Computed values

compound  space group  case  functional  remark  result
molybdenite (molybdenum(IV) sulfide)  P63/mmc, No. 194  S-site Cl (ClS), doped at 1 in 16, biaxially strained by +1.5% in the (0001) plane  DFT-LDA  doubtful: it includes the strain energy of another functional's geometry  substitution energy E_sub 1.09 eV
manganese iron telluride MnFeTe2  P-3m1, No. 164  (10-10)-oriented surface, 3.5 Å slab  DFT (PBEsol)  -  magnetic moment 1.54 μB per atom
SiGe5N8  Pm  -  r2SCANh  -  calculated max. energy gap near E_F 3.858 eV; calculated energy gap between occupied and unoccupied states 3.858 eV
ScAl2In3N6  Cm  -  DFT (PBEsol)  -  average distance from Sc to its 4 nearest neighbors 2.123 Å; average distance from Al to its 4 nearest neighbors 1.937 Å
tin lead telluride SnPbTe2  P4/nmm, No. 129  -  DFT (PBEsol)  -  a-axis length 4.501 Å; c 12.77 Å
ordered In0.5Ga0.5AlO3  Cm, No. 8  neutral Al monovacancy (VAl) (6-fold site), supercell size: 30 atoms, reference: pure elements  vdW-DF2  doubtful: it includes the strain energy of another functional's geometry  ΔE_f 11.80 eV
MgSnCTe  R3m, No. 160  (11-20)-oriented surface, 7.8 Å slab  DFT (PBE)  -  specific surface energy 0.37 J/m2
ordered Hg0.5Cd0.5S  P63mc, No. 186  (10-10)-oriented surface, 10.8 Å slab  DFT (PBEsol)  -  specific surface energy 0.37 J/m2